Within r²SCAN, the (110) facet of tetragonal Co8Zn in I4/mmm (Co2Zn-terminated, with 3 Co beneath) is found to have a work function φ of 4.34 eV.
The (111) facet of cubic YCr2Al20 in Fd-3m (terminated by 3 Al, with 3 Al and 6 Al beneath) was studied in r²SCAN, where its work function φ equals 4.41 eV.
The (101) surface of BaAuSn3 in I4mm (ending in Ba over Sn and Sn) was studied in r²SCAN, where its work function φ equals 2.18 eV.
The (111) surface of Ca4MgAu in F-43m (ending in 3 Ca over Mg3Au) was studied in r²SCAN, where its work function φ equals 2.96 eV.
The (100) facet of cubic plutonium hexaboride in Pm-3m (B-terminated, with 4 B beneath) was studied in r²SCAN, where its work function φ equals 4.03 eV.
The (001) facet of orthorhombic CaLa3Au2 in Pmc21 (La-terminated, with 2 Au, La and La beneath) was studied in r²SCAN, where its work function φ equals 2.36 eV.
Within r²SCAN, the (001) facet of tetragonal LaNiRhSbP in P4/nmm (terminated by a half layer of Sb, with La beneath) is found to have a work function φ of 4.44 eV.
The (10-11) facet of trigonal MoAl5 in P321 (terminated by Al (out of 7 Al), with a half layer of Al, Al (out of Mo2Al3), Al (out of 6 Al), a half layer of Al, Al (out of MoAl2), Mo (out of MoAl), 3 Al (out of 5 Al), Al, Al (out of MoAl2), Mo (out of MoAl), a half layer of Al, 4 Al (out of 6 Al), Al, Mo2Al2 (out of Mo2Al3), a half layer of Al, 4 Al (out of 7 Al) and 2 Al beneath) was studied in r²SCAN, where its work function φ equals 4.22 eV.
The (110) facet of rock-salt yttrium arsenide (YAs-terminated, with YAs beneath) was studied in r²SCAN, where its work function φ equals 3.83 eV.
The (110) surface of NiBi in Cmcm (ending in Bi over Ni) was studied in r²SCAN, where its work function φ equals 4.04 eV.
The (110) surface of Ta3Ge in I-4 (ending in Ta over Ta, Ta and Ge) was studied in r²SCAN, where its work function φ equals 3.87 eV.
The (0001) surface of Sr2CuAgAs2 in P-6m2 (ending in half a plane of Sr over CuAs) was studied in r²SCAN (remark: The ionisation energy lies outside the usual range, so it may be wrong), where its work function φ equals 1.75 eV.
Within r²SCAN, the (01-12) surface of Ti3Ru4Zn in R-3m (ending in half a plane of Ru over 2 Ti) is found to have a work function φ of 3.87 eV.
The (100) facet of tetragonal NbMo7 in P4/mmm (NbMo3-terminated, with 4 Mo beneath) was studied in r²SCAN, where its work function φ equals 4.52 eV.
Within r²SCAN, the (001) facet of tetragonal Zr3Ge in P42/n (Zr-terminated, with Zr and ZrGe beneath) is found to have a work function φ of 3.28 eV.
Within r²SCAN, the (0001) surface of Ho2Zn17 in R-3m (ending in Zn over Ho2Zn6) is found to have a work function φ of 4.06 eV.